{"formula": "layered hexagonal GaN co-doped with 8.33 cat% Ca and 8.33 cat% Ge, held flat", "case": "stress-free, one quasi-random Ga40Ca4Ge4N48 cell", "xc": "LDA", "remark": "not checked against measurements", "relative energy with respect to the wurtzite phase [meV per formula unit]": 406.5}
{"formula": "sphalerite-type Ga0.75Sc0.25N with Lu occupying 8.33% of the cation sublattice", "case": "stress-free, one quasi-random Ga32Sc12Lu4N48 cell", "xc": "HSE06 on r²SCAN+rVV10 geometries", "remark": "not checked against measurements", "relative energy with respect to the wurtzite phase [meV per formula unit]": 72.8}
{"formula": "NaCl-type Al0.67Sc0.33N with B substituting 12.5% of the cations", "case": "stress-free, one quasi-random Al26Sc16B6N48 cell", "xc": "r²SCAN", "remark": "the same calculation in r2SCAN+rVV10 missed its lab check", "relative energy with respect to the wurtzite phase [meV per formula unit]": 168.4}
{"formula": "zinc and titanium co-doped zinc blende GaN, 25 at.% Zn and 25 at.% Ti on the cation sublattice", "case": "stress-free, one quasi-random Ga24Zn12Ti12N48 cell", "xc": "r²SCAN", "remark": "not checked against measurements", "relative energy with respect to the wurtzite phase [meV per formula unit]": 23.5}